| Formula | Space group | System | measured | Method | Remark | Result |
|---|---|---|---|---|---|---|
| N6 Ti1 Zr5 | No. 12 | neutral zirconium monovacancy (site 3 of 3), calculated in a cell of 36 atoms | - | r2SCAN+SOC | - | density of states within about 0.4 eV of the Fermi energy 0.310 states/eV per atom |
| Se4 Sn3 | No. 12 | (001) facet, 12.4 Å thick film | - | PBEsol | - | surface energy per unit area 0.48 J m-2 |
| Au2 Ga1 La1 Si1 | No. 129 | neutral silicon monovacancy, calculated in a cell of 40 atoms | - | HSE06 | - | density of states within about 0.4 eV of the Fermi energy 0.332 states/eV per atom |
| Cu1 Sn3 Sr3 | No. 2 | - | - | HSE06 | - | density of states within about 0.4 eV of the Fermi energy 0.262 states/eV per atom |
| Al5 Cu4 Ru1 | No. 8 | - | - | r2SCAN+rVV10 | - | density of states within about 0.4 eV of the Fermi energy 0.303 states/eV per atom |
| Cd1 Se5 Sn4 | No. 79 | neutral cadmium-on-selenium antisite defect (next to 2 Cd and 4 Sn), relative to the pure elements, supercell of 30 atoms | - | vdW-DF-cx | doubtful: it includes the strain energy of another functional's geometry | formation enthalpy 2.22 eV |
| Au2 Mg1 Y1 | No. 123 | (110) facet, 9.6 Å thick film | - | HSE12s | - | work function φ 3.50 eV |
| Mg1 Rh1 Sb1 | No. 216 | - | - | PBEsol | - | lowest zone-center optical phonon frequency (negative if imaginary) 171.2 cm^-1 |
| Mn1 Sn4 Te5 | No. 79 | - | - | HSE06 | - | maximum local spin moment 4.515 Bohr magnetons |
| SrTiSn3 | P63/mmc | Nb substituting for Ti, 1 in 6 | - | r²SCAN | - | a 6.963 Å; lattice constant c 6.321 Å; mean dopant-site bond length (CN = 8) 2.906 Å; lattice volume change on a per-atom basis 0.117 % |
| Pd2Te3 | R-3m | - | - | r²SCAN | - | density of states within about 0.2 eV of the Fermi energy 0.376 states/eV per atom |
| Ag1 In5 S4 Se4 | No. 111 | zirconium substituting for indium (next to 2 S and 2 Se), 1 of 10 replaced | - | r²SCAN | - | calculated widest gap in the density of states around E_F 0.656 eV; calculated energy of the lowest unoccupied state relative to the highest occupied state 0.000 eV |
| Al3 Pt1 Ta2 | No. 194 | - | - | r²SCAN | - | R at 589 nm 49.20 %; refractive index at 589 nm 3.304; extinction coefficient k at 589 nm 2.737; refractive index at 193 nm 2.137; extinction coefficient k at 193 nm 2.268 |
| Ti3Ni5 | Amm2 | - | - | LDA | doubtful: it includes the strain energy of another functional's geometry | formation energy from the elements -0.40 eV per atom |
| α-Mg2C3 | - | (001) facet, 3.7 Å thick film | - | PBEsol | - | electron affinity 2.36 eV |
| Mn1 N3 Zn2 | No. 36 | (100) facet, 9.4 Å thick film | - | r²SCAN | not the ground state | maximum local spin moment 1.725 Bohr magnetons |
| Ag1 Ca6 Ga5 | No. 65 | neutral calcium monovacancy (next to 2 Ag and 6 Ga), relative to the pure elements, supercell of 36 atoms | - | HSE06 | doubtful: it includes the strain energy of another functional's geometry | formation enthalpy 1.72 eV |
| ordered WS1.5Se0.5 | No. 8 | 2D form, 2-layer | - | optB88-vdW | doubtful | electron affinity 4.63 eV |
| Ba1 Bi1 Br1 Ca1 | No. 166 | neutral calcium-on-bismuth antisite defect, relative to the pure elements, supercell of 32 atoms | - | HSE06 | doubtful: it includes the strain energy of another functional's geometry | formation enthalpy 5.51 eV |
| Mn2 Ti7 | No. 12 | - | - | r²SCAN | - | V/N 15.4 Å3/atom |
| ordered Cd0.5Hg0.5Te | No. 62 | (001) facet, 12.0 Å thick film | - | r²SCAN | - | electron affinity 3.76 eV |
| Cu1 Hf1 Pd1 | No. 107 | (110) facet, 14.3 Å thick film | - | BEEF-vdW | - | work function φ 4.50 eV |
| Br3 Cs1 Pd1 | No. 12 | (010) facet, 21.4 Å thick film | - | LDA | - | electron affinity 4.96 eV |
| Ag1 As1 Sn1 Te3 | No. 11 | - | - | r²SCAN | - | calculated widest gap in the density of states around E_F 0.475 eV; calculated energy of the lowest unoccupied state relative to the highest occupied state 0.475 eV |
| TaCrGaC | P-3m1 | (11-20) surface, 4.5 Å film | - | r2SCAN+rVV10 | doubtful: it includes the strain energy of another functional's geometry | surface energy per unit area 2.69 J m-2 |
| K1 P1 Pb1 | No. 186 | neutral phosphorus-on-lead antisite defect, relative to the pure elements, supercell of 24 atoms | - | r2SCAN+rVV10 | - | formation enthalpy 0.93 eV |
| Ba1 Cr1 S2 | No. 129 | iron substituting for chromium, 1 of 8 replaced | - | SCAN+rVV10 | doubtful: it includes the strain energy of another functional's geometry | substitution energy 0.59 eV |
| SiC | Amm2 | (010) surface, 9.4 Å film | SiC (phase not stated): work function 3.5 eV (effective Richardson value, thermionic emission) | vdW-DF3-opt2 | - | work function φ 4.67 eV |
| TlCdSb | Pnma | (010) surface, 7.4 Å film | - | r²SCAN | - | average nearest-neighbour interatomic distance 2.988 Å; separation of the film's two opposite outermost atomic planes 5.282 Å; minimum distance between any two atoms 2.823 Å |
| C15 TiCr2 | - | yttrium substituting for titanium, 1 of 8 replaced | - | LDA | - | density of states within about 0.4 eV of the Fermi energy 0.838 states/eV per atom |
| Au1 Ca1 Ga1 In1 | No. 12 | (100) facet, 5.2 Å thick film | - | HISS | doubtful: it includes the strain energy of another functional's geometry | surface energy per unit area 0.82 J m-2 |
| Au1 In2 Ni1 Pd1 | No. 156 | - | - | SCAN+rVV10 | doubtful: it includes the strain energy of another functional's geometry | formation energy from the elements -0.32 eV per atom |